Calculated properties

According to r2SCAN+rVV10, Mo5NiP2 (molybdenum nickel phosphide) [P1] (without spin polarization) has a density of 9.03 g/cm³, a cohesive energy of 5.63 eV/atom and a states at Fermi level of 0.564 per eV per atom. At the r2SCAN+rVV10 level, PAt3O4 [Pbcn] shows a density of 6.61 g/cm³ and an energy above competing phases of 53 meV/atom. According to DFT (r2SCAN), BiGa3O6 (bismuth gallium oxide) [Pbcm] has a density of 7.82 g/cm³, an energy above competing phases of 41 meV/atom and a cohesive energy of 4.65 eV/atom. According to r2SCAN+rVV10, YPdAs [Pnma] has a density of 7.87 g/cm³, an energy above competing phases of -8 meV/atom, a cohesive energy of 5.28 eV/atom and a states at Fermi level of 0.02 per eV per atom. According to DFT (r2SCAN), Cu2ZrO4 (copper zirconium oxide) [P2] has a density of 6.14 g/cm³, an energy above competing phases of 40 meV/atom and a cohesive energy of 5.55 eV/atom. According to r2SCAN+rVV10, Pt3S2 (platinum sulfide) [Immm] has a density of 12.35 g/cm³, an energy above competing phases of 188 meV/atom, a cohesive energy of 5.13 eV/atom and a states at Fermi level of 0.57 per eV per atom. According to r2SCAN+rVV10, BiMoSbSe5 [P1] has a density of 6.44 g/cm³, an energy above competing phases of 71 meV/atom and a cohesive energy of 3.55 eV/atom. According to r2SCAN+U+rVV10, CrMoF7 (chromium molybdenum fluoride) [C222_1] has a density of 4.35 g/cm³ and an energy above competing phases of 33 meV/atom. According to r2SCAN+U, TiO2 (titanium oxide) [P-3m1] has a density of 3.61 g/cm³. In experiments on TiO2 (phase not stated), the density is 4.2 g/cm³ (300 K). At the r2SCAN+rVV10 level, Ag4PtSe3 (silver platinum selenide) [P-1] shows a density of 9.18 g/cm³, an energy above competing phases of 46 meV/atom, a cohesive energy of 3.53 eV/atom and a states at Fermi level of 0.19 per eV per atom. At the DFT (r2SCAN) level, La2YGaO6 (lanthanum yttrium gallium oxide) [R-3] shows a density of 6.53 g/cm³ and a cohesive energy of 6.49 eV/atom. According to DFT (r2SCAN), Ba2Sr2BeO5 (barium strontium beryllium oxide) [C2/m] has a density of 5.48 g/cm³, an energy above competing phases of 49 meV/atom and a cohesive energy of 5.43 eV/atom. According to DFT (r2SCAN), Hf2Mn2AlC3 (hafnium manganese aluminum carbide) [P6_3/mmc] has a density of 9.05 g/cm³, a cohesive energy of 6.23 eV/atom and a states at Fermi level of 0.203 per eV per atom. At the r2SCAN+rVV10 level, Sc2S5 [Fmmm] shows a density of 2.51 g/cm³, an energy above competing phases of 222 meV/atom, a cohesive energy of 4.76 eV/atom and a states at Fermi level of 0.06 per eV per atom. At the DFT (r2SCAN) level, Mn2IrSi (manganese iridium silicide) [I-4m2] shows a density of 10.38 g/cm³, a cohesive energy of 5.03 eV/atom and a states at Fermi level of 0.461 per eV per atom. According to DFT (r2SCAN), SrTiF6 [I4/m] has a density of 2.67 g/cm³ and a cohesive energy of 5.38 eV/atom. According to DFT (r2SCAN), YScMnNiIr [P21/c] (no spin) has a density of 8.40 g/cm³, a cohesive energy of 4.93 eV/atom and a states at Fermi level of 1.07 per eV per atom. According to DFT (r2SCAN), Nb2Se [C2/m] has a density of 7.81 g/cm³, an energy above competing phases of -21 meV/atom, a cohesive energy of 5.75 eV/atom and a states at Fermi level of 0.53 per eV per atom. At the DFT (r2SCAN) level, Mn4As2HBr [P-4m2] shows a density of 4.65 g/cm³, an energy above competing phases of 182 meV/atom and a cohesive energy of 3.12 eV/atom. At the DFT (r2SCAN) level, GaZr2MoN5 (gallium zirconium molybdenum nitride) [P1] shows a density of 6.28 g/cm³, an energy above competing phases of 42 meV/atom and a cohesive energy of 6.05 eV/atom. According to r2SCAN+rVV10, BiAgTeSe [P3m1] has a density of 7.27 g/cm³ and a cohesive energy of 2.96 eV/atom. At the DFT (r2SCAN) level, intermetallic Sc2CrFe3 [P6_3/mmc] shows a density of 5.69 g/cm³, a cohesive energy of 4.29 eV/atom and a states at Fermi level of 0.703 per eV per atom. At the r2SCAN+rVV10 level, PtSeO5 [P2_1/c] shows a density of 8.00 g/cm³, an energy above competing phases of 152 meV/atom and a cohesive energy of 3.78 eV/atom. At the DFT (r2SCAN) level, Sc4Co3B4 [P6/mmm] shows a density of 4.81 g/cm³, an energy above competing phases of 109 meV/atom, a cohesive energy of 5.52 eV/atom and a states at Fermi level of 0.43 per eV per atom.